Computed values

Calculations on Au2Ti2C (R-3m, No. 166) with vdW-DF3-opt2 yield a density of states within about 0.2 eV of the Fermi level of 0.462 states/eV per atom.
With DFT-r2SCAN, we obtain for CuSrSe2 (Cmcm, No. 63) (biaxially strained by -1.2% in the (001) plane) a density of states within about 0.2 eV of the Fermi level of 0.133 states/eV per atom, an energy relative to the unstrained cell of 2.373 meV/atom and a mean in-plane stress, positive in tension of -1.181 GPa.
Calculations on Al2Ga2N3Sb (R3m, No. 160) with MS-B86bl yield a density of states within about 0.2 eV of the Fermi level of 0.093 states/eV per atom.
Calculations on Co2UGe2 (I4/mmm, No. 139) (biaxially strained by +1.6% in the (001) plane) with DFT-PBEsol yield a density of states within about 0.2 eV of the Fermi level of 1.687 states/eV per atom, a spin polarisation near the Fermi level of 66.67 %, a largest spin moment on one atom of 1.520 μB, an energy relative to the unstrained cell of 3.494 meV/atom and a mean in-plane stress, positive in tension of 2.726 GPa.
With GAM, we obtain for Sr2Zn2InGa5 (C2) a density of states within about 0.2 eV of the Fermi level of 0.310 states/eV per atom.
With BEEF-vdW, we obtain for Ta2TiGe6 (C222, No. 21) (uniaxially strained by +0.8% along [001]) a density of states within about 0.2 eV of the Fermi level of 0.302 states/eV per atom and a uniaxial stress, positive in tension of 2.592 GPa.
With DFT (LDA), we obtain for WTiZr2Si4 (Pm, No. 6) a density of states within about 0.2 eV of the Fermi level of 0.548 states/eV per atom.
With r²SCAN+D3(BJ), we obtain for rock-salt ZnS (Fm-3m, No. 225) (biaxially strained by -2.4% in the (001) plane) a density of states within about 0.2 eV of the Fermi level of 0.085 states/eV per atom, an energy relative to the unstrained cell of 11.56 meV/atom and a mean in-plane stress, positive in tension of -4.864 GPa.